Relaxed structures from a DFT study of Si on Al's site at the perfect basal screw dislocation in AlN (P63mc)

They can include metastable forms and reference structures, such as a clean host or a free molecule. Learned potentials proposed many of the starting structures, and made any amorphous part.

The defect in the perfect supercell (Al287N288Si, charge -1), relaxed in r2SCAN:
576
Lattice="16.144 -14.9349 0 16.144 14.9349 0 0 0 12.4276" pbc="T T T"
N 17.937 -13.165 0
Al 14.345 -12.458 0
N 14.352 -10.565 0
N 19.72 -10.582 0
Al 12.555 -9.972 0
Al 17.938 -9.962 0
N 12.559 -8.074 0
N 17.938 -8.072 0
N 23.317 -8.075 0
Al 8.971 -7.486 0
Al 14.352 -7.484 0
Al 19.732 -7.478 0
N 8.97 -5.586 0
N 14.352 -5.585 0
N 19.731 -5.582 0
N 25.111 -5.585 0
Al 7.178 -4.999 0
Al 12.558 -4.995 0
Al 17.938 -4.99 0
Al 23.317 -4.995 0
N 7.175 -3.097 0
N 12.557 -3.095 0
N 17.938 -3.092 0
N 23.318 -3.095 0
N 28.701 -3.097 0
Al 3.574 -2.533 0
Al 8.971 -2.508 0
Al 14.35 -2.504 0
Al 19.732 -2.503 0
Al 25.112 -2.507 0
N 3.477 -0.581 0
N 8.963 -0.608 0
N 14.35 -0.605 0
N 19.732 -0.604 0
N 25.114 -0.607 0
N 30.496 -0.611 0
Si 1.794 -0.013 0
Al 7.173 -0.016 0
Al 12.556 -0.017 0
Al 17.938 -0.015 0
Al 23.319 -0.017 0
Al 28.694 -0.018 0
N 7.172 1.881 0
N 12.555 1.883 0
N 17.938 1.885 0
N 23.32 1.883 0
N 28.703 1.88 0
Al 3.602 2.465 0
Al 8.969 2.472 0
Al 14.349 2.472 0
Al 19.732 2.473 0
Al 25.113 2.472 0
N 8.966 4.371 0
N 14.349 4.372 0
N 19.732 4.374 0
N 25.114 4.371 0
Al 7.174 4.962 0
Al 12.555 4.961 0
Al 17.938 4.961 0
Al 23.32 4.961 0
N 12.555 6.862 0
N 17.938 6.864 0
N 23.32 6.862 0
Al 8.967 7.45 0
Al 14.348 7.449 0
Al 19.734 7.445 0
N 19.734 9.349 0
N 14.35 9.353 0
Al 12.553 9.936 0
Al 17.938 9.915 0
N 17.938 11.818 0
Al 14.345 12.422 0
N 17.047 -10.582 1.544
N 4.479 -3.088 1.547
N 0.952 -0.581 1.459
N 6.258 -0.609 1.544
Al 31.382 -0.013 1.54
Al 17.047 12.402 1.542
N 15.251 -13.058 1.55
Al 17.033 -12.47 1.566
N 11.662 -10.564 1.553
Al 15.248 -9.974 1.552
Al 20.626 -9.974 1.554
N 9.868 -8.074 1.553
N 15.251 -8.077 1.553
N 20.625 -8.077 1.551
Al 11.661 -7.484 1.553
Al 17.041 -7.478 1.554
Al 22.421 -7.484 1.553
N 6.278 -5.583 1.554
N 11.661 -5.585 1.554
N 17.041 -5.582 1.553
N 22.42 -5.585 1.554
Al 9.868 -4.997 1.553
Al 15.247 -4.992 1.553
Al 20.628 -4.992 1.554
Al 26.007 -4.997 1.554
N 9.866 -3.096 1.553
N 15.247 -3.094 1.553
N 20.628 -3.094 1.553
N 26.009 -3.096 1.553
Al 6.279 -2.511 1.551
Al 11.66 -2.506 1.553
Al 17.041 -2.503 1.554
Al 22.422 -2.505 1.553
Al 27.801 -2.509 1.554
N 11.658 -0.606 1.553
N 17.041 -0.604 1.554
N 22.423 -0.605 1.554
N 27.806 -0.609 1.554
Al 4.477 -0.013 1.568
Al 9.865 -0.018 1.553
Al 15.247 -0.016 1.554
Al 20.629 -0.016 1.554
Al 26.009 -0.018 1.554
N 4.479 1.877 1.552
N 9.864 1.882 1.553
N 15.246 1.884 1.553
N 20.629 1.884 1.553
N 26.012 1.881 1.553
Al 6.281 2.472 1.554
Al 11.659 2.472 1.553
Al 17.041 2.473 1.553
Al 22.423 2.472 1.554
Al 27.803 2.472 1.554
N 6.274 4.369 1.553
N 11.658 4.372 1.553
N 17.04 4.374 1.554
N 22.423 4.372 1.554
Al 9.864 4.961 1.554
Al 15.246 4.96 1.554
Al 20.63 4.96 1.554
Al 26.011 4.961 1.554
N 9.864 6.86 1.553
N 15.246 6.862 1.553
N 20.63 6.862 1.554
Al 11.657 7.449 1.554
Al 17.039 7.445 1.555
Al 22.424 7.449 1.554
N 11.658 9.35 1.554
N 17.039 9.349 1.556
Al 15.246 9.935 1.554
Al 20.63 9.935 1.553
N 15.255 11.847 1.551
N 17.938 -13.059 3.103
Al 14.348 -12.462 3.109
N 14.354 -10.566 3.105
N 19.731 -10.565 3.107
Al 12.557 -9.973 3.107
Al 17.939 -9.974 3.106
N 12.559 -8.075 3.106
N 17.936 -8.077 3.104
N 23.316 -8.075 3.106
Al 8.971 -7.486 3.107
Al 14.352 -7.484 3.107
Al 19.731 -7.483 3.106
N 8.97 -5.585 3.107
N 14.352 -5.585 3.106
N 19.731 -5.585 3.107
N 25.111 -5.585 3.107
Al 7.177 -4.997 3.107
Al 12.558 -4.995 3.107
Al 17.938 -4.992 3.107
Al 23.318 -4.995 3.107
N 7.173 -3.095 3.104
N 12.557 -3.095 3.107
N 17.938 -3.093 3.107
N 23.319 -3.095 3.107
N 28.703 -3.095 3.105
Al 3.59 -2.513 3.11
Al 8.969 -2.508 3.106
Al 14.35 -2.505 3.107
Al 19.732 -2.504 3.107
Al 25.112 -2.507 3.107
N 3.586 -0.611 3.107
N 8.963 -0.608 3.104
N 14.349 -0.605 3.107
N 19.732 -0.604 3.107
N 25.115 -0.607 3.107
N 30.513 -0.609 3.096
Al 1.809 -0.014 3.11
Al 7.171 -0.02 3.105
Al 12.555 -0.017 3.107
Al 17.938 -0.015 3.107
Al 23.32 -0.017 3.107
Al 28.705 -0.02 3.105
N 7.171 1.879 3.105
N 12.555 1.883 3.107
N 17.938 1.885 3.107
N 23.32 1.883 3.107
N 28.704 1.879 3.105
Al 3.59 2.477 3.111
Al 8.968 2.471 3.107
Al 14.349 2.472 3.107
Al 19.732 2.472 3.107
Al 25.114 2.471 3.107
N 8.966 4.37 3.107
N 14.349 4.372 3.107
N 19.732 4.373 3.107
N 25.115 4.371 3.107
Al 7.174 4.961 3.107
Al 12.555 4.96 3.107
Al 17.938 4.96 3.108
Al 23.321 4.961 3.107
N 12.555 6.861 3.107
N 17.938 6.862 3.107
N 23.321 6.861 3.107
Al 8.967 7.45 3.107
Al 14.348 7.449 3.107
Al 19.732 7.449 3.107
N 14.35 9.351 3.106
N 19.731 9.353 3.106
Al 12.554 9.937 3.107
Al 17.938 9.935 3.107
N 17.935 11.847 3.1
Al 14.351 12.423 3.108
N 0.898 -0.609 4.645
N 15.249 -13.054 4.659
Al 17.039 -12.463 4.664
N 11.663 -10.565 4.66
N 17.043 -10.567 4.658
Al 15.248 -9.972 4.66
Al 20.629 -9.972 4.662
N 9.868 -8.075 4.66
N 15.248 -8.075 4.66
N 20.627 -8.074 4.66
Al 11.661 -7.485 4.66
Al 17.041 -7.483 4.66
Al 22.421 -7.483 4.66
N 6.279 -5.585 4.66
N 11.661 -5.585 4.66
N 17.042 -5.585 4.66
N 22.421 -5.584 4.66
Al 9.867 -4.996 4.66
Al 15.248 -4.994 4.66
Al 20.628 -4.994 4.66
Al 26.008 -4.996 4.66
N 4.484 -3.098 4.66
N 9.865 -3.096 4.659
N 15.247 -3.095 4.66
N 20.628 -3.095 4.66
N 26.011 -3.096 4.66
Al 6.28 -2.51 4.661
Al 11.66 -2.506 4.66
Al 17.041 -2.504 4.66
Al 22.422 -2.506 4.66
Al 27.804 -2.509 4.66
N 6.276 -0.609 4.659
N 11.657 -0.607 4.66
N 17.04 -0.605 4.66
N 22.423 -0.606 4.661
N 27.811 -0.608 4.659
Al 4.487 -0.019 4.665
Al 9.864 -0.019 4.659
Al 15.246 -0.016 4.66
Al 20.629 -0.016 4.661
Al 26.012 -0.018 4.66
Al 31.392 -0.016 4.66
N 4.483 1.879 4.659
N 9.863 1.881 4.66
N 15.246 1.884 4.66
N 20.629 1.884 4.66
N 26.012 1.881 4.66
Al 6.279 2.471 4.661
Al 11.658 2.471 4.66
Al 17.04 2.473 4.66
Al 22.423 2.472 4.66
Al 27.805 2.471 4.66
N 6.277 4.37 4.66
N 11.657 4.371 4.66
N 17.04 4.373 4.661
N 22.423 4.372 4.66
Al 9.864 4.96 4.66
Al 15.246 4.961 4.66
Al 20.629 4.961 4.66
Al 26.012 4.96 4.66
N 9.864 6.86 4.66
N 15.246 6.862 4.66
N 20.629 6.862 4.66
Al 11.657 7.449 4.66
Al 17.04 7.449 4.66
Al 22.424 7.448 4.66
N 11.658 9.35 4.66
N 17.041 9.352 4.66
Al 15.245 9.935 4.661
Al 20.631 9.935 4.661
N 15.247 11.837 4.66
Al 17.038 12.422 4.66
N 17.937 -13.058 6.214
Al 14.349 -12.462 6.214
N 14.353 -10.564 6.214
N 19.731 -10.565 6.214
Al 12.557 -9.973 6.214
Al 17.939 -9.973 6.214
N 12.558 -8.074 6.214
N 17.937 -8.075 6.214
N 23.317 -8.074 6.214
Al 8.971 -7.486 6.214
Al 14.351 -7.484 6.214
Al 19.731 -7.482 6.214
N 8.971 -5.586 6.214
N 14.351 -5.584 6.214
N 19.731 -5.584 6.214
N 25.112 -5.585 6.214
Al 7.178 -4.998 6.214
Al 12.557 -4.995 6.214
Al 17.938 -4.994 6.214
Al 23.318 -4.995 6.214
N 7.175 -3.097 6.214
N 12.556 -3.095 6.214
N 17.938 -3.094 6.214
N 23.32 -3.095 6.214
N 28.701 -3.097 6.214
Al 3.588 -2.511 6.214
Al 8.97 -2.508 6.214
Al 14.35 -2.505 6.214
Al 19.731 -2.505 6.214
Al 25.113 -2.507 6.214
N 3.585 -0.61 6.214
N 8.967 -0.608 6.214
N 14.349 -0.606 6.214
N 19.732 -0.605 6.214
N 25.117 -0.607 6.214
N 30.5 -0.609 6.214
Al 1.794 -0.022 6.214
Al 7.176 -0.019 6.214
Al 12.555 -0.017 6.214
Al 17.938 -0.016 6.214
Al 23.321 -0.017 6.214
Al 28.703 -0.018 6.214
N 7.173 1.88 6.214
N 12.555 1.883 6.214
N 17.938 1.884 6.214
N 23.321 1.883 6.214
N 28.703 1.881 6.214
Al 3.587 2.472 6.214
Al 8.968 2.471 6.214
Al 14.349 2.472 6.214
Al 19.732 2.473 6.214
Al 25.115 2.471 6.214
N 8.967 4.37 6.214
N 14.349 4.373 6.214
N 19.732 4.373 6.214
N 25.115 4.371 6.214
Al 7.175 4.961 6.214
Al 12.554 4.96 6.214
Al 17.938 4.961 6.214
Al 23.321 4.96 6.214
N 12.555 6.86 6.214
N 17.938 6.862 6.214
N 23.321 6.861 6.214
Al 8.967 7.45 6.214
Al 14.348 7.448 6.214
Al 19.732 7.448 6.214
N 14.349 9.348 6.214
N 19.732 9.35 6.214
Al 12.554 9.937 6.214
Al 17.938 9.937 6.214
N 17.936 11.841 6.214
Al 14.349 12.424 6.214
N 15.249 -13.054 7.768
Al 17.039 -12.463 7.764
N 11.663 -10.565 7.768
N 17.043 -10.566 7.769
Al 15.248 -9.972 7.767
Al 20.629 -9.972 7.766
N 9.868 -8.075 7.767
N 15.248 -8.075 7.767
N 20.627 -8.074 7.768
Al 11.661 -7.485 7.767
Al 17.041 -7.483 7.767
Al 22.421 -7.483 7.767
N 6.279 -5.585 7.767
N 11.661 -5.585 7.768
N 17.042 -5.585 7.768
N 22.421 -5.584 7.767
Al 9.867 -4.996 7.767
Al 15.248 -4.994 7.767
Al 20.628 -4.994 7.767
Al 26.008 -4.996 7.767
N 4.484 -3.098 7.768
N 9.865 -3.096 7.768
N 15.247 -3.095 7.767
N 20.628 -3.095 7.767
N 26.011 -3.096 7.768
Al 6.28 -2.51 7.767
Al 11.66 -2.506 7.767
Al 17.041 -2.504 7.767
Al 22.422 -2.506 7.767
Al 27.804 -2.509 7.767
N 0.899 -0.609 7.783
N 6.276 -0.609 7.769
N 11.657 -0.607 7.768
N 17.04 -0.605 7.767
N 22.423 -0.606 7.767
N 27.811 -0.608 7.769
Al 4.487 -0.019 7.763
Al 9.864 -0.019 7.768
Al 15.246 -0.016 7.767
Al 20.629 -0.016 7.767
Al 26.013 -0.018 7.768
Al 31.392 -0.016 7.768
N 4.483 1.879 7.768
N 9.863 1.881 7.768
N 15.246 1.884 7.767
N 20.629 1.884 7.767
N 26.012 1.881 7.768
Al 6.279 2.471 7.767
Al 11.658 2.471 7.767
Al 17.04 2.473 7.767
Al 22.423 2.472 7.767
Al 27.805 2.471 7.767
N 6.277 4.37 7.768
N 11.657 4.371 7.768
N 17.04 4.373 7.767
N 22.423 4.372 7.767
Al 9.864 4.96 7.767
Al 15.246 4.961 7.767
Al 20.629 4.961 7.767
Al 26.012 4.96 7.767
N 9.864 6.86 7.767
N 15.246 6.862 7.767
N 20.629 6.862 7.767
Al 11.657 7.449 7.767
Al 17.04 7.449 7.767
Al 22.424 7.448 7.767
N 11.658 9.35 7.768
N 17.041 9.352 7.768
Al 15.245 9.935 7.766
Al 20.631 9.935 7.766
N 15.247 11.837 7.767
Al 17.038 12.422 7.768
N 17.938 -13.059 9.324
Al 14.348 -12.462 9.318
N 14.354 -10.566 9.323
N 19.731 -10.565 9.321
Al 12.557 -9.973 9.321
Al 17.939 -9.974 9.322
N 12.559 -8.075 9.321
N 17.936 -8.077 9.323
N 23.316 -8.075 9.321
Al 8.971 -7.486 9.32
Al 14.352 -7.484 9.321
Al 19.731 -7.483 9.321
N 8.97 -5.585 9.321
N 14.352 -5.585 9.321
N 19.731 -5.585 9.321
N 25.111 -5.585 9.321
Al 7.177 -4.997 9.32
Al 12.558 -4.995 9.321
Al 17.938 -4.992 9.32
Al 23.318 -4.995 9.321
N 7.173 -3.095 9.323
N 12.557 -3.095 9.321
N 17.938 -3.093 9.32
N 23.319 -3.095 9.321
N 28.703 -3.095 9.322
Al 3.59 -2.513 9.317
Al 8.969 -2.508 9.321
Al 14.35 -2.505 9.32
Al 19.732 -2.504 9.32
Al 25.112 -2.507 9.32
N 3.586 -0.611 9.321
N 8.963 -0.608 9.324
N 14.349 -0.605 9.321
N 19.732 -0.604 9.321
N 25.115 -0.607 9.32
N 30.513 -0.609 9.332
Al 1.809 -0.014 9.318
Al 7.171 -0.02 9.323
Al 12.555 -0.017 9.321
Al 17.938 -0.015 9.32
Al 23.32 -0.017 9.32
Al 28.705 -0.02 9.323
N 7.171 1.879 9.322
N 12.555 1.883 9.321
N 17.938 1.885 9.32
N 23.32 1.883 9.32
N 28.704 1.879 9.322
Al 3.59 2.477 9.316
Al 8.968 2.471 9.321
Al 14.349 2.472 9.32
Al 19.732 2.472 9.32
Al 25.114 2.471 9.32
N 8.966 4.37 9.321
N 14.349 4.372 9.321
N 19.732 4.373 9.32
N 25.115 4.371 9.321
Al 7.174 4.961 9.321
Al 12.555 4.96 9.321
Al 17.938 4.96 9.32
Al 23.321 4.96 9.321
N 12.555 6.861 9.32
N 17.938 6.862 9.32
N 23.321 6.861 9.321
Al 8.967 7.45 9.321
Al 14.348 7.449 9.321
Al 19.732 7.449 9.32
N 14.35 9.352 9.322
N 19.731 9.353 9.322
Al 12.554 9.937 9.321
Al 17.938 9.935 9.32
N 17.935 11.847 9.327
Al 14.351 12.423 9.319
N 15.251 -13.058 10.877
Al 17.033 -12.47 10.861
N 11.662 -10.564 10.874
N 17.047 -10.582 10.884
Al 15.248 -9.974 10.876
Al 20.626 -9.974 10.874
N 9.868 -8.074 10.874
N 15.251 -8.077 10.874
N 20.625 -8.077 10.876
Al 11.661 -7.484 10.874
Al 17.041 -7.478 10.873
Al 22.421 -7.484 10.874
N 6.278 -5.583 10.874
N 11.661 -5.585 10.874
N 17.041 -5.582 10.874
N 22.42 -5.585 10.874
Al 9.868 -4.997 10.874
Al 15.247 -4.992 10.874
Al 20.628 -4.992 10.874
Al 26.007 -4.997 10.874
N 4.479 -3.088 10.88
N 9.866 -3.096 10.874
N 15.247 -3.094 10.874
N 20.628 -3.094 10.874
N 26.009 -3.096 10.874
Al 6.279 -2.511 10.877
Al 11.66 -2.506 10.874
Al 17.041 -2.503 10.874
Al 22.422 -2.505 10.874
Al 27.801 -2.509 10.874
N 6.258 -0.609 10.884
N 11.658 -0.606 10.875
N 17.041 -0.604 10.874
N 22.423 -0.605 10.874
N 27.806 -0.609 10.874
Al 4.477 -0.013 10.86
Al 9.865 -0.018 10.875
Al 15.247 -0.016 10.874
Al 20.629 -0.016 10.874
Al 26.009 -0.018 10.874
Al 31.382 -0.013 10.888
N 4.479 1.877 10.875
N 9.864 1.882 10.874
N 15.247 1.884 10.874
N 20.629 1.884 10.874
N 26.012 1.882 10.874
Al 6.281 2.472 10.874
Al 11.659 2.472 10.874
Al 17.041 2.473 10.874
Al 22.423 2.472 10.874
Al 27.803 2.472 10.873
N 6.274 4.369 10.875
N 11.658 4.372 10.874
N 17.04 4.374 10.874
N 22.423 4.372 10.874
Al 9.864 4.961 10.874
Al 15.246 4.96 10.874
Al 20.63 4.96 10.874
Al 26.011 4.961 10.874
N 9.864 6.86 10.874
N 15.246 6.862 10.874
N 20.63 6.862 10.873
Al 11.657 7.449 10.874
Al 17.039 7.445 10.872
Al 22.424 7.449 10.874
N 11.658 9.35 10.874
N 17.039 9.349 10.872
Al 15.246 9.936 10.874
Al 20.63 9.935 10.874
N 15.255 11.847 10.876
Al 17.047 12.402 10.886
N 0.952 -0.581 10.969
